{"compound": "GeH", "space_group": "P-3m1", "method": "r2SCAN+rVV10", "a [Å]": 4.011, "lattice constant c [Å]": 4.882, "mass per unit volume [g/cm^3]": 3.595, "average nearest-neighbour interatomic distance [Å]": 1.535, "mean interlayer distance [Å]": 4.882}
{"compound": "GaAl4PAs4", "space_group": "R3m", "method": "PBE", "a [Å]": 4.022, "lattice constant c [Å]": 49.21}
{"compound": "monoclinic VPtSe2Te2", "space_group": "Pm", "system": "P substitutional on Se (P_Se) (next to 2 Pt and 1 V), 1-in-8 replacement", "method": "PBE+D3(BJ)", "a [Å]": 5.775, "unit-cell parameter b [Å]": 3.721, "lattice constant c [Å]": 6.097, "average of the 3 shortest interatomic distances from the doping site [Å]": 2.440, "ΔV_atom/V_atom [%]": -0.517}
{"compound": "cubic CrN", "system": "Mo substitutional on Cr (Mo_Cr), 1-in-16 replacement", "method": "PBEsol", "remark": "not the ground state", "a [Å]": 4.076, "average of the 6 shortest interatomic distances from the doping site [Å]": 2.099, "ΔV_atom/V_atom [%]": 1.114}